Calculated properties

SevenNet-l3i5 (machine-learned potential) predicts that a neutral Ta-on-Sn antisite (Ta_Sn) (site 2 of 2) in Ta2Sn2S7Se in P3m1 (48-atom cell, from the pure elements) (remark: doubtful: it includes the strain energy of another functional's geometry) has a formation energy of -2.22 eV.
r²SCAN predicts that a neutral Cu vacancy (next to 6 In and 3 Sc) in ScCuIn in P31m (27-atom cell, from the pure elements) has a formation energy of 0.35 eV.
PBEsol gives a neutral vacant N site (Va_N) in cubic ScN (32-atom cell, Sc-rich) a formation energy of -0.62 eV.
PBEsol gives a neutral Se vacancy (site 1 of 3) in BaSe3 in Pc (32-atom cell, Se-rich) a formation energy of 0.64 eV.
MACE-MPA-0 (machine-learned potential) gives a neutral Ag interstitial in Ag6TeO8 in R-3 (30-atom cell, from the pure elements) a formation energy of 0.79 eV.
PBEsol gives a neutral vacant Zn site (Va_Zn) in Zn3InAlSe6 in R3 (33-atom cell, from the pure elements) a formation energy of 2.20 eV.
SevenNet-0 (machine-learned potential) predicts that a neutral Zn-on-Mg antisite (Zn_Mg) in MgZnSnO4 in Imma (28-atom cell, from the pure elements) has a formation energy of 2.51 eV.
MACE-MPA-0 (machine-learned potential) gives a neutral vacant Pd site (Va_Pd) in Co3PdNi3 in R3 (28-atom cell, from the pure elements) a formation energy of 1.66 eV.
PET-OMAD-S (machine-learned potential) gives a neutral Zr vacancy (next to 3 C) in Zr3InCN in P-3m1 (36-atom cell, from the pure elements) a formation energy of 5.10 eV.
SevenNet-0 (machine-learned potential) predicts that a neutral In vacancy (site 2 of 4) in In3Se2S2 in R3m (28-atom cell, from the pure elements) has a formation energy of 1.53 eV.
PBEsol predicts that a neutral V interstitial in Ta6NbVC4 in P3m1 (48-atom cell, from the pure elements) has a formation energy of 3.30 eV.
HSE06 gives a neutral vacant C site (Va_C) (next to 3 Hf and 3 Ti) in TiHf2C2N in P3m1 (24-atom cell, from the pure elements) (remark: doubtful: it includes the strain energy of another functional's geometry) a formation energy of 1.71 eV.
r²SCAN gives a neutral Ru-on-Ga antisite (Ru_Ga) (11-fold site) in URuGa5 in P4/mmm (28-atom cell, from the pure elements) (remark: doubtful: it includes the strain energy of another functional's geometry) a formation energy of 1.75 eV.
PBEsol gives neutral interstitial Mg (Mg_i) in Mg3Zn4S5Se2 in R3m (42-atom cell, from the pure elements) a formation energy of 1.55 eV.
PBEsol gives a neutral Cu vacancy (6-fold site) in ScCu9Al2 in C2/m (36-atom cell, from the pure elements) a formation energy of 0.41 eV.
LDA gives a neutral vacant F site (Va_F) (next to 1 La and 1 Mn) in LaMnF5 in C2/c (28-atom cell, from the pure elements) (remark: not the ground state; doubtful: it includes the strain energy of another functional's geometry) a formation energy of 6.47 eV.
PBEsol gives a neutral vacant Zr site (Va_Zr) in Zr6Ti12O in R-3m (38-atom cell, from the pure elements) a formation energy of 2.30 eV.
HSE06 gives a neutral vacant vanadium site (Va_V) (site 3 of 3) in HfV3Al2C2 in P3m1 (32-atom cell, from the pure elements) (remark: doubtful: it includes the strain energy of another functional's geometry) a formation energy of 3.89 eV.
HSE06 gives a neutral vacant In site (Va_In) in Sc3InO in Pm-3m (35-atom cell, from the pure elements) (remark: doubtful: it includes the strain energy of another functional's geometry) a formation energy of 3.50 eV.
rev-vdW-DF2 predicts that neutral interstitial Zr (Zr_i) in Zr4InN in P2/m (24-atom cell, from the pure elements) (remark: doubtful: it includes the strain energy of another functional's geometry) has a formation energy of 4.60 eV.
PBEsol predicts that a neutral vacant Ru site (Va_Ru) (next to 4 Nb and 8 Ru) in TiNbRu6 in P4/mmm (32-atom cell, from the pure elements) has a formation energy of 2.22 eV.
PBEsol predicts that a neutral vacant Se site (Va_Se) (5-fold site) in Ba3MgLa3Se8 in R-3m (30-atom cell, from the pure elements) has a formation energy of 4.22 eV.
PBEsol predicts that a neutral N-on-C antisite (N_C) in VW4CN4 in P3m1 (40-atom cell, from the pure elements) has a formation energy of 0.01 eV.
mBEEF predicts that a neutral Pd vacancy (site 2 of 2) in Nb12Pd3In in Pmmm (32-atom cell, from the pure elements) (remark: doubtful: it includes the strain energy of another functional's geometry) has a formation energy of 4.14 eV.
HSE06 predicts that a neutral vacant Ge site (Va_Ge) (site 1 of 4) in La2FeGe4 in Amm2 (35-atom cell, from the pure elements) (remark: doubtful: it includes the strain energy of another functional's geometry) has a formation energy of 1.44 eV.
optPBE-vdW predicts that neutral interstitial N (N_i) in HfZr2MoN4 in P3m1 (32-atom cell, from the pure elements) (remark: doubtful: it includes the strain energy of another functional's geometry) has a formation energy of 2.11 eV.
r²SCAN predicts that a neutral Rh-on-W antisite (site 2 of 2) in WIr2Rh in Amm2 (32-atom cell, from the pure elements) has a formation energy of 1.67 eV.
r²SCAN predicts that a neutral C-on-Si antisite in Ti2CSi in P63/mmc (32-atom cell, from the pure elements) has a formation energy of 2.68 eV.
PBEsol predicts that a neutral vacant Ga site (Va_Ga) (site 4 of 4) in Ga4Al3N7 in Cm (28-atom cell, from the pure elements) has a formation energy of 7.62 eV.
r2SCAN+rVV10 gives a neutral vacant Ni site (Va_Ni) in IrCo2Ni in I-4m2 (32-atom cell, from the pure elements) (remark: doubtful: it includes the strain energy of another functional's geometry) a formation energy of 1.95 eV.
SevenNet-0 (machine-learned potential) predicts that a neutral interstitial H atom (H_i) in HfZrTi2N4 in R-3m (32-atom cell, from the pure elements) has a formation energy of 1.11 eV.
r2SCAN+SOC gives neutral interstitial Mg (Mg_i) in Mg4ZnIn5 in P-1 (30-atom cell, from the pure elements) (remark: doubtful: it includes the strain energy of another functional's geometry) a formation energy of 0.42 eV.